Computed values

At the HSE06 ΔSCF on r2SCAN geometries level, a-In–Ga–Zn–O with cation ratio In:Ga:Zn = 2:3:1 (sample 3, generated by quenching, no defect introduced) (remark: such values missed their lab check; a learned potential made the glass) shows a shift in the average binding-energy separation (O 1s minus In 3d) with respect to crystalline In2O3 of 0.19 eV, a shift in the mean binding-energy separation (O 1s minus Ga 2p) with respect to crystalline β-Ga2O3 of -0.23 eV and a shift in the average binding-energy separation (O 1s minus Zn 2p) with respect to crystalline ZnO of -0.31 eV.

According to r2SCAN ΔSCF, amorphous In-Ga-O with In:Ga = 1:5 (sample 4, generated by quenching, no defect introduced) (remark: such values missed their lab check; a learned potential made the glass) has a shift in the average binding-energy separation (O 1s minus In 3d) with respect to crystalline In2O3 of 0.24 eV and a shift in the mean binding-energy separation (O 1s minus Ga 2p) with respect to crystalline β-Ga2O3 of -0.18 eV.